An O atom (bonded to 4 In at 2.08 to 2.40 Å) in amorphous In-Zn oxide (In:Zn = 2:1) (defect-free, quenched sample 3) was studied in r2SCAN with semicore states (remark: such values missed their lab check; a learned potential made the glass), where its C_Q(¹⁷O) equals 2.10 MHz. Within LAK on r2SCAN geometries, an O atom (bonded to 2 In and 2 Zn at 2.02 to 2.36 Å) in In-Zn-O in the amorphous phase (In:Zn at. ratio 5:1) (quenched sample no. 6, free of defects) (remark: such values missed their lab check; a learned potential made the glass; the sign means little, as η is near 1) is found to have a C_Q(¹⁷O) of 3.04 MHz. An O atom (bonded to 3 In; 3.54 Å from the defect) at interstitial H (charge -1; as a hydroxyl; nearest metals Ga at 2.5 Å, Zn at 2.7 Å, In at 2.7 Å, Ga at 3.0 Å and In at 3.0 Å) in In-Ga-Zn oxide (amorphous, 1:4:1 metal atomic ratio) was studied in r²SCAN (remark: such values missed their lab check; a learned potential made the glass; it may ionize in a larger cell; metals trap two of the electrons, and in HSE06 such forms are almost never as stable as charge +1; includes a lasting rearrangement of the glass; the sign means little, as η is near 1), where its C_Q(¹⁷O) equals 3.31 MHz and its quadrupolar asymmetry equals 0.94. An O atom (bonded to 1 Ga and 2 Zn at 1.81 to 1.95 Å) in amorphous Ga-Zn oxide (Ga:Zn = 2:1) (defect-free, quenched sample 7) was studied in LAK on r2SCAN geometries (remark: such values missed their lab check; a learned potential made the glass; the sign means little, as η is near 1), where its C_Q(¹⁷O) equals -3.72 MHz. Within LAK on r2SCAN geometries, an O atom (bonded to 3 In and 1 Ga; 3.28 Å from the defect) at an O vacancy (charge +2; the missing O was bonded to 2 In and 1 Zn; nearest metals Zn at 2.2 Å, In at 2.3 Å, In at 2.9 Å, Ga at 3.0 Å and In at 3.6 Å) in In-Ga-Zn oxide (amorphous, 10:1:1 metal atomic ratio) (remark: such values missed their lab check; a learned potential made the glass) is found to have a C_Q(¹⁷O) of 2.34 MHz. Within r²SCAN, an O atom (bonded to 1 In, 1 Ga and 2 Zn; 2.79 Å from the defect) at an O vacancy holding one H (charge +1; as H on metal; the missing O was bonded to 1 In, 1 Ga and 1 Zn; nearest metals Zn at 1.9 Å, In at 2.2 Å, In at 3.0 Å, Zn at 3.1 Å and Zn at 3.1 Å) in In-Ga-Zn oxide (amorphous, 2:1:3 metal atomic ratio) (remark: such values missed their lab check; a learned potential made the glass; includes a lasting rearrangement of the glass) is found to have a C_Q(¹⁷O) of 1.02 MHz and a quadrupolar asymmetry of 0.34. An O atom (bonded to 1 Ga and 2 Zn; 3.77 Å from the defect) at an O vacancy holding one H (charge +1; as H on metal; the missing O was bonded to 1 Ga and 3 Zn; nearest metals Zn at 1.7 Å, Zn at 2.3 Å, Zn at 2.5 Å, Zn at 2.6 Å and Ga at 3.3 Å) in Ga-Zn-O in the amorphous phase (Ga:Zn at. ratio 1:2) was studied in LAK on r2SCAN geometries (remark: such values missed their lab check; a learned potential made the glass; includes a lasting rearrangement of the glass), where its C_Q(¹⁷O) equals 4.15 MHz. Within LAK on r2SCAN geometries, an O atom (bonded to 2 In and 2 Zn at 1.92 to 2.23 Å) in In-Zn-O in the amorphous phase (In:Zn at. ratio 1:2) (quenched sample no. 4, free of defects) (remark: such values missed their lab check; a learned potential made the glass) is found to have a C_Q(¹⁷O) of -1.59 MHz. An O atom (bonded to 3 In; 2.96 Å from the defect) at two interstitial H from a split H2 (charge 0; as one H on metal and a hydroxyl; the metals nearest to either H are In at 1.9 Å, In at 2.1 Å, In at 2.6 Å, In at 2.6 Å and In at 3.1 Å) in glassy In₂O₃ was studied in r²SCAN (remark: such values missed their lab check; a learned potential made the glass; includes a lasting rearrangement of the glass; the sign means little, as η is near 1), where its C_Q(¹⁷O) equals -4.73 MHz and its quadrupolar asymmetry equals 0.97. Within LAK on r2SCAN geometries, an O atom (of a hydroxyl; neighbours Ga at 1.94 Å (which has 4 O), In at 2.13 Å (6 O); H at 0.984 Å; 0.98 Å from the defect) at interstitial H (charge -1; as a hydroxyl; nearest metals Ga at 2.5 Å, In at 2.6 Å, Ga at 2.8 Å, In at 2.9 Å and Ga at 2.9 Å) in amorphous In-Ga oxide (In:Ga = 1:2) (remark: such values missed their lab check; a learned potential made the glass; metals trap two of the electrons, and in HSE06 such forms are almost never as stable as charge +1; includes a lasting rearrangement of the glass) is found to have a C_Q(¹⁷O) of 6.81 MHz and a quadrupolar asymmetry of 0.65. Within HSE06 on r2SCAN geometries, an O atom (bonded to 2 In, 1 Ga and 1 Zn; 3.30 Å from the defect) at interstitial H (charge -1; as H on metal; nearest metals In at 1.8 Å, In at 2.2 Å, In at 2.8 Å, Ga at 3.6 Å and In at 3.6 Å) in In-Ga-Zn oxide (amorphous, 3:1:1 metal atomic ratio) (remark: such values missed their lab check; a learned potential made the glass; the structure isn't a minimum in HSE06; usually not the lowest form at this charge; includes a lasting rearrangement of the glass) is found to have a C_Q(¹⁷O) of 2.06 MHz. An O atom (bonded to 1 In and 2 Ga; 3.08 Å from the defect) at an O vacancy with one H 2.6 Å away (charge -1; as H on metal; the missing O was bonded to 2 In and 2 Zn; the metals nearest to the vacant site are In at 1.6 Å, In at 2.0 Å, Zn at 2.2 Å, Zn at 2.3 Å and Ga at 3.4 Å) in a-InGaZnO₄ at a low density of 5.24 g/cm³ was studied in r²SCAN (remark: such values missed their lab check; a learned potential made the glass; metals trap two of the electrons, and in HSE06 such forms are almost never as stable as charge +1), where its C_Q(¹⁷O) equals 4.95 MHz and its quadrupolar asymmetry equals 0.35. Within r²SCAN, an O atom (bonded to 1 Ga and 2 Zn; 3.44 Å from the defect) at an O vacancy holding one H (charge +1; as H on metal; the missing O was bonded to 1 Ga and 3 Zn; nearest metals Zn at 1.9 Å, Zn at 1.9 Å, Ga at 2.0 Å, Zn at 2.4 Å and Zn at 3.7 Å) in Ga-Zn-O in the amorphous phase (Ga:Zn at. ratio 1:1) (remark: such values missed their lab check; a learned potential made the glass) is found to have a C_Q(¹⁷O) of 5.33 MHz and a quadrupolar asymmetry of 0.62. Within r²SCAN, an O atom (of a hydroxyl; neighbours Zn at 2.01 Å (which has 4 O), In at 2.21 Å (5 O), Zn at 2.23 Å (4 O); H at 0.971 Å; 0.97 Å from the defect) at interstitial H (charge +1; as a hydroxyl; nearest metals Zn at 2.4 Å, In at 2.5 Å, Zn at 2.6 Å, Ga at 2.8 Å and Zn at 3.5 Å) in In-Ga-Zn oxide (amorphous, 1:3:2 metal atomic ratio) (remark: such values missed their lab check; a learned potential made the glass) is found to have a C_Q(¹⁷O) of -5.65 MHz and a quadrupolar asymmetry of 0.11. An O atom (bonded to 1 Ga and 2 Zn at 1.80 to 1.98 Å) in Ga-Zn-O in the amorphous phase (Ga:Zn at. ratio 1:5) (quenched sample no. 6, free of defects) was studied in r2SCAN with semicore states (remark: such values missed their lab check; a learned potential made the glass), where its C_Q(¹⁷O) equals 4.33 MHz. An O atom (bonded to 3 In and 1 Ga at 1.96 to 2.24 Å) in In-Ga-O in the amorphous phase (In:Ga at. ratio 3:1) (quenched sample no. 8, free of defects) was studied in LAK on r2SCAN geometries (remark: such values missed their lab check; a learned potential made the glass), where its C_Q(¹⁷O) equals -3.01 MHz.